gaseous RhCp(vtms)⁻, doublet, rearranged, anion of: (cyclopentadienyl)(vinyltrimethylsilane)rhodium by ωB97X-D3(BJ) -> shortest d(Rh–C) 2.068 Å